First-principles data

When the reaction H2 → H* + H* (dissociative adsorption) on monoclinic-phase WO3(001) with no adsorbates (1.08 nm² cell) is calculated with HSE06-D3(BJ)//r2SCAN+rVV10 (remark: not checked against measurements), the adsorption energy prior to reaction, negative for binding is -0.18 eV and the energy of reaction, from isolated reactants to product is 1.04 eV. When C_O in orthorhombic hafnium oxide (HfO2) (Pca21) (on the O site with 4 Hf neighbours at a mean 2.18 Å, net spin 0 μB at charge +6 and 1 μB at charge +5, in a metastable form at charge +6) is calculated with HISS (remark: it has rearranged away from the named sites; one charge is never the lowest (negative U); an unsure charge correction; a lower structure may be missing; this method missed its lab check), the (5+/6+) defect level above the top of the valence band is 2.42 eV and the (5+/6+) defect level below the bottom of the conduction band is 4.55 eV. When the gas-phase dissociation Sn(allyl)Cl3⁺ → Sn(allyl)Cl2 + Cl⁺ is calculated with ωB97M-V//ωB97X-D3(BJ) (remark: not checked against measurements), the D(0 K) is 7.60 eV. When Pmc21 MgZnO2 doped with 2.6×10^21 cm^-3 Sn on Mg sites (12.5% substitution) (ordered alloy, periodic array of neutral dopants, at the undoped r2SCAN lattice, no spin-orbit coupling) is calculated with HSE06 on r2SCAN geometries (remark: not checked against measurements; the host is distorted throughout the cell), the energy separation of filled and empty bands in the doped crystal at the calculated k-points is 2.883 eV.